At the GGA-PBE level, WSi in Pm-3m shows a volume of 14.3 Å³ per atom. At the PET-OMAD-S (machine-learned potential) level, cubic BN shows a bulk elastic modulus of 363 GPa. Experimentally, BN (F-43m) has a bulk modulus of 382 GPa (zincblende, angle-dispersive XRD).